Calculated properties

With PBEsol+D3, we obtain for hexagonal SbSeI in P6$_{3}$mc, no. 186 an electron band mass of 1.86 m_e.

With HSE06, we obtain for NaVCl3 in P63/mmc (remark: not the ground state) a net magnetic moment μ of 0.60 Bohr magnetons per atom.

With MACE-MPA-0 (machine-learned potential), we obtain for tetragonal NiCoIrTa in I$\bar{4}$m2, no. 119 an average volume per atom of 13.4 Å³/atom.

Calculations on tetragonal HfSi$_{3}$C$_{4}$ in P$\bar{4}$m2, no. 115 with PBEsol yield a formation energy from the elements of -0.09 eV atom⁻¹.

Calculations on orthorhombic ordered Mg$_{0.5}$Zn$_{0.5}$O in Cmmm, no. 65 ((001)-plane biaxial strain: +1%, cell clamped out of plane) with r2SCAN yield a total energy per atom referenced to zero strain of 1.787 meV atom⁻¹ and a mean in-plane normal stress in the tension-positive convention of 2.452 GPa.

With AM05, we obtain for tetragonal B$_{3}$N$_{2}$P in I$\bar{4}$m2, no. 119 (uniaxial [100] strain of +4.5%) a total energy per atom referenced to zero strain of 24.77 meV atom⁻¹ and a uniaxial normal stress (compression negative) of 22.44 GPa.

With PET-MAD-S 1.6 (machine-learned potential), we obtain for trigonal Al$_{3}$As$_{2}$Sb in P3m1, no. 156 an average volume per atom of 25.0 Å³/atom.

Calculations on AgGeSeS2 in C2/m with optB88-vdW yield a formation energy from the elements of -0.24 eV atom⁻¹.

With r2SCAN, we obtain for In3AlAsSb3 in Pm a mass density of 5.272 g/cm3, a mean nearest-neighbor separation of 2.675 angstrom, a cell length a of 7.750 angstrom, a unit-cell parameter b of 4.496 angstrom, a unit cell dimension c of 7.783 angstrom and a lattice angle β of the conventional cell of 109.5 degrees.

Calculations on monoclinic In$_{2}$Sr$_{2}$O$_{5}$ in C2/m, no. 12 with r2SCAN yield a lowest optical phonon frequency at Γ (imaginary shown as negative) of 104.3 cm-1, a direction-averaged lattice contribution to the thermal conductivity at 300 K of 5.836 W/m·K and an average lattice thermal conductivity of the isotopically pure crystal at 300 K of 5.842 W/m·K.

Calculations on triclinic ordered Al$_{1.5}$Ga$_{0.5}$S$_{3}$ in P1, no. 1 with r2SCAN yield a mass density of 2.599 g/cm3, a mean nearest-neighbor separation of 2.227 angstrom, a cell length a of 6.464 angstrom, a unit-cell parameter b of 6.494 angstrom, a unit cell dimension c of 7.050 angstrom and a mean interatomic distance between gallium and its 4 nearest neighbouring atoms of 2.293 angstrom.

With HSE06, we obtain for hexagonal HgCdSeTe in P$\bar{6}$m2, no. 187 a theoretical energy gap of 0.77 eV.

With LDA, we obtain for L21 Fe$_{2}$MnSi (+2.4% shear, axes [110] and [001]) an average DOS within approximately ±0.2 eV of the Fermi level of 0.983 states/eV per atom, an avg. Fermi velocity v$_{F}$ of 1.370 10⁵ m/s, a spin polarization around the Fermi energy of 97.70 % and a largest single-site spin moment (m$_{max}$) of 2.774 μ_B.

Calculations on tetragonal LiAgSrGe$_{2}$ in I$\bar{4}$m2, no. 119 (in the unit cell of SrAgCuGe$_{2}$) with PBEsol yield a theoretical energy gap of 0.00 eV.

Calculations on monoclinic Cu$_{3}$SrBa$_{2}$O$_{6}$ in C2/m, no. 12 (+1.6% (100) biaxial strain) with PET-OMAD-S (machine-learned potential) yield an average volume per atom of 14.5 Å³/atom.

With r2SCAN, we obtain for monoclinic Hg$_{3}$Cd$_{3}$Se$_{2}$Te$_{4}$ in Cm, no. 8 a mean interatomic distance between tellurium and its 4 nearest neighbouring atoms of 2.833 angstrom.

With r²SCAN+SOC, we obtain for orthorhombic W$_{3}$Nb$_{2}$Ta in Amm2, no. 38 a theoretical energy gap of 0.00 eV.

With PBEsol, we obtain for tetragonal Ru$_{5}$CoTa$_{2}$ in I4/mmm, no. 139 (at a pressure of 6 GPa) an average volume per atom of 13.6 Å³/atom.

With WC, we obtain for YPtP in P-6m2 an average volume per atom of 18.7 Å³/atom.

With rMS-RPBEl, we obtain for orthorhombic GaNb$_{6}$Ti in Amm2, no. 38 an average DOS within approximately ±0.2 eV of the Fermi level of 1.100 states/eV per atom.

With LDA (VWN), we obtain for hexagonal Rh$_{5}$Mg in P$\bar{6}$2m, no. 189 an average DOS within approximately ±0.2 eV of the Fermi level of 1.240 states/eV per atom.

Calculations on AuPbSb in F-43m with HSE06 (remark: doubtful) yield an average DOS within approximately ±0.4 eV of the Fermi level of 0.218 states/eV per atom.

Calculations on CdTa2O6 in C2/m with PBEsol yield an incompressibility of 116 GPa.

Calculations on tetragonal ordered In$_{0.5}$Al$_{1.5}$Ru in P4/mmm, no. 123 with HSE06 yield an average DOS within approximately ±0.2 eV of the Fermi level of 0.177 states/eV per atom, a G$_{Hill}$ of 75.96 GPa, a modulus of elasticity (Hill average) of 191.9 GPa, an elastic stiffness constant C$_{11}$ of 303.1 GPa, an elastic stiffness constant C$_{12}$ of 102.5 GPa and an elastic stiffness constant C$_{13}$ of 96.74 GPa.